{"compound": "ZnNiGeO4", "space_group": "P4122", "method": "r²SCAN+U", "Λ50 (r2SCAN+U phonon BTE, 300 K) [nm]": 179.8, "four-phonon scattering fraction for heat-carrying modes at 300 K from the Boltzmann transport equation with r2SCAN+U [%]": 3.0}
{"compound": "copper chromium oxide CuCrO4", "space_group": "No. 2", "method": "r²SCAN+U", "Λ50 (r2SCAN+U phonon BTE, 300 K) [nm]": 19.8, "four-phonon scattering fraction for heat-carrying modes at 300 K from the Boltzmann transport equation with r2SCAN+U [%]": 13.9}
{"compound": "scandium vanadium oxide ScV2O6", "space_group": "No. 8", "method": "r²SCAN+U", "Λ50 (r2SCAN+U phonon BTE, 300 K) [nm]": 7.1, "four-phonon scattering fraction for heat-carrying modes at 300 K from the Boltzmann transport equation with r2SCAN+U [%]": 11.8, "relative increase in r²SCAN+U κph at T = 300 K with isotope scattering switched off [%]": 0.17}
{"compound": "RbUO3", "space_group": "Pm-3m", "method": "r²SCAN+U", "Λ50 (r2SCAN+U phonon BTE, 300 K) [nm]": 14.3, "four-phonon scattering fraction for heat-carrying modes at 300 K from the Boltzmann transport equation with r2SCAN+U [%]": 9.3}